DFT results

With GGA-PBEsol, we obtain for ordered Sn0.25Si0.25Ge0.5 (P-4m2) a mean atomic volume of 24.6 Å³ per atom.
Calculations on beta-YPS (C2/m) (-2% (001) biaxial strain) with HSE06 hybrid DFT yield a calculated band gap Eg of 6.79 eV.
With GGA-PBEsol, we obtain for CsKRb2Te2 (cesium potassium rubidium telluride) (P-3m1) a static dielectric constant ε0 of 14.7.
Calculations on the Ag-Cu compound AgCu8 (I4/mmm) with GGA-PBEsol yield a mean atomic volume of 11.9 Å³ per atom.
With HISS, we obtain for the Mg-Pd compound MgPd5 (Cmmm) a bulk modulus B of 146 GPa.
Calculations on BiAlSe3 (bismuth aluminum selenide) (R3m) with AFQMC yield a crystal binding energy relative to isolated atoms of 3.466 eV atom⁻¹.
With GGA-PBEsol, we obtain for the Au-Li-Ag compound Au6LiAg (Cmmm) (+1.5% [010] uniaxial strain, lateral dimensions fixed) (remark: without LO-TO splitting) a highest-frequency Γ mode without LO–TO splitting of 282 cm^-1.
With r2SCAN+D3(BJ), we obtain for CdIn2Se2Te2 (C2) a mh* (harmonic average over directions) of 0.245 m_0.
Calculations on In3P2Sb (I-4m2) (under an applied pressure of 2 GPa) with r2SCAN meta-GGA yield a calculated smallest direct gap of 0.445 eV.
Calculations on ZnGePAs (R3m) (at 1 GPa) with GGA-PBEsol (remark: without LO-TO splitting) yield a highest-frequency Γ mode without LO–TO splitting of 373 cm^-1.
With HSE06 hybrid DFT, we obtain for Pb4ZnS5 (lead zinc sulfide) (R-3m) a lowest zone-center optical phonon frequency (negative if imaginary) of -52.13 cm^-1.
Calculations on CdMg3S2Te2 (Pm) (+1.5% (001) biaxial strain) with r2SCAN meta-GGA yield a static dielectric constant ε0 of 8.2.